DFT results

Task: estimate the DFT (r2SCAN) result for a substitutional Fe impurity at the Al site in L12 Al$_3$Sc (remark: not checked against measurements).
Answer: lowest eigenvalue of the elastic dipole tensor (positive for lattice expansion) -2.1 eV, median of the three elastic dipole tensor eigenvalues (positive when the crystal tends to expand) -2.1 eV and largest principal value of the elastic dipole tensor (positive for lattice expansion) -0.7 eV

Task: estimate the HSE06-D3(BJ)//r2SCAN+rVV10 result for a full inhibitor layer of butanal (bound by butanal + H* → C4H9O*) on H-capped silicon (100)-(2×1) surface, one H on each atom of the dimers (1.18 nm² supercell, coverage of 6.8 molecules/nm²) (remark: r2SCAN+rVV10 missed its lab check on layers' densities and losses; this layer may not form).
Answer: mean energy of reaction per molecule -1.87 eV and reaction energy of re-inserting the least stable molecule into the layer -1.69 eV

Task: estimate the DFT (r2SCAN) result for hydrogen trapped by the nitrogen vacancy in orthorhombic MoN (No. 62) (remark: not checked against measurements).
Answer: log10 of the vacancy-to-host-atom ratio at which half of the hydrogen is trapped at 100 °C -31.3, log10 of the vacancy-to-host-atom ratio at which half of the hydrogen is trapped at 400 °C -17.5 and log10 of the vacancy-to-host-atom ratio at which half of the hydrogen is trapped at 800 °C -11.2

Q: What does CCSD(T)//ωB97X-D3(BJ) give for the gas-phase dissociation SiMeBr → SiMe + Br (remark: not checked against measurements)?
A: The bond dissociation energy (BDE) at 0 K is 3.80 eV.

Q: What does HSE06-D3(BJ)//r2SCAN+rVV10 give for the reaction iPrOH → OiPr* + H* (by O-H scission; iPrOH = isopropanol) on amorphous HfO2 with 6.7 OH per nm² (1.19 nm² cell) (remark: not checked against measurements; one patch of a glass that a learned potential made)?
A: The energy of the adsorbed products relative to the separated reactants is -1.04 eV.

Q: What does r2SCAN+rVV10 give for polar orthorhombic (Pca21) Hf$_{0.5}$Zr$_{0.5}$O$_2$ with Ba on 3.12% of the cation sites and compensating vacancies on 1.56% of the O sites (single-domain (111) epitaxial film at -2% in-plane biaxial strain, single Zr$_{16}$Hf$_{15}$BaO$_{63}$ SQS, 1 ∥ long axis, 3 ∥ polarization defined relative to the fluorite phase) (remark: not checked against measurements)?
A: The piezoelectric charge constant d$_{33}$,f of a clamped film, perpendicular to the film plane is -3.84 pm/V.

Q: What does rev-vdW-DF2//r2SCAN+rVV10 give for the reaction O-H* + Hf(NMe2)4 → O-Hf(NMe2)3* + HNMe2 (first ligand exchange) on hydroxyl-covered β-Ga$_2$O$_3$(010) surface bearing 5.8 terminal and 5.8 bridging OH groups nm⁻² (periodic surface cell, 1.37 nm²) (remark: not checked against measurements)?
A: The overall reaction energy at the best site found, separated reactants to separated products is -1.92 eV.

Q: What does DFT (r2SCAN) give for a suspended 0.44 nm diameter [111]-oriented nanowire of cubic ZrN (No. 225) (longitudinal transport at 300 K, one 10-atom Zr$_5$N$_5$ unit per period) (remark: not checked against measurements; magnetic here, unlike the bulk, perhaps spuriously; gapped, so only thermal carriers conduct and the value is very unsure)?
A: The ballistic conductance is 0.000 G₀, the ballistic conductance per unit area is 0.000 ×10¹⁵ S/m², the per-area ballistic conductance ratio (G/A)/(G/A)_bulk is 0.000 and the σ/σ$_{bulk}$ in the constant relaxation time approximation with τ = τ$_{bulk}$ is 0.000.